Relaxed structures from a DFT study of a free-standing (101) film of 8 cation layers cut from polar orthorhombic (Pca21) HfO2; polar axis c, at -3% biaxial strain, bare, faces named by its polarization as cut

They can include metastable forms, forms that only their symmetry keeps from distorting, and reference structures, such as a clean host or a free molecule. Many lattices were held, and may come from another functional. Learned potentials proposed many of the starting structures, and made any amorphous part.

A film (16 Hf and 32 O atoms), relaxed in r2SCAN+rVV10:
48
Lattice="4.8643 0 0 0 7.0404 0 0 0 29.5" pbc="T T F"
O 1.859 5.722 7.007
O 4.776 2.365 7.711
O 2.26 1.902 7.848
Hf 1.147 4.002 7.922
Hf 1.116 0.235 8.009
O 4.701 5.537 8.275
O 2.577 4.105 9.246
Hf 3.546 2.181 9.34
O 2.321 6.947 9.646
O 4.791 0.557 9.822
Hf 3.811 5.553 10.042
O 0.045 3.661 10.131
O 2.334 2.186 11.064
Hf 1.382 0.358 11.493
O 2.499 5.189 11.73
O 0.08 5.761 11.778
Hf 1.13 3.631 11.899
O 0.175 1.776 12.322
O 2.625 0.362 13.08
Hf 3.555 5.492 13.488
O 2.467 3.341 13.657
O 0.049 3.934 13.719
Hf 3.83 1.805 13.944
O 4.755 6.941 14.334
O 2.34 5.52 15.083
Hf 1.4 3.631 15.447
O 2.462 1.513 15.654
O 0.004 2.139 15.728
Hf 1.14 6.982 15.903
O 0.219 5.074 16.366
O 2.582 3.61 17.093
Hf 3.555 1.778 17.495
O 2.557 6.718 17.589
O 0.152 0.361 17.658
Hf 3.778 5.041 17.907
O 4.729 3.237 18.441
O 2.543 1.659 19.306
Hf 1.37 6.866 19.342
O 2.27 4.85 19.513
O 4.571 5.727 19.687
Hf 1.197 3.182 20.068
O 0.235 1.333 20.321
O 2.215 6.81 21.136
Hf 3.559 5.108 21.412
Hf 3.533 1.216 21.476
O 2.685 3.068 21.627
O 0.251 3.931 21.585
O 4.217 6.668 22.493

A film (16 Hf and 32 O atoms), relaxed in r2SCAN+rVV10:
48
Lattice="4.8643 0 0 0 7.0404 0 0 0 29.5" pbc="T T F"
O 1.865 5.763 7.005
O 4.795 2.399 7.718
O 2.279 1.937 7.847
Hf 1.157 4.045 7.921
Hf 1.124 0.278 8.011
O 4.712 5.576 8.279
O 2.586 4.144 9.245
Hf 3.555 2.219 9.344
O 2.329 6.986 9.649
O 4.799 0.595 9.825
Hf 3.819 5.593 10.046
O 0.052 3.701 10.135
O 2.341 2.226 11.066
Hf 1.389 0.397 11.496
O 2.507 5.227 11.732
O 0.087 5.8 11.782
Hf 1.137 3.67 11.902
O 0.182 1.815 12.325
O 2.632 0.401 13.082
Hf 3.562 5.53 13.491
O 2.473 3.38 13.66
O 0.055 3.971 13.722
Hf 3.836 1.843 13.947
O 4.76 6.979 14.337
O 2.344 5.559 15.085
Hf 1.405 3.669 15.45
O 2.467 1.551 15.657
O 0.01 2.175 15.731
Hf 1.144 7.02 15.907
O 0.222 5.111 16.367
O 2.587 3.65 17.095
Hf 3.559 1.817 17.498
O 2.559 6.756 17.593
O 0.153 0.395 17.661
Hf 3.784 5.081 17.91
O 4.734 3.274 18.442
O 2.545 1.699 19.307
Hf 1.374 6.905 19.345
O 2.275 4.888 19.517
O 4.579 5.761 19.691
Hf 1.2 3.221 20.07
O 0.236 1.37 20.321
O 2.22 6.851 21.139
Hf 3.562 5.145 21.414
Hf 3.538 1.256 21.48
O 2.685 3.106 21.63
O 0.249 3.962 21.588
O 4.221 6.706 22.495
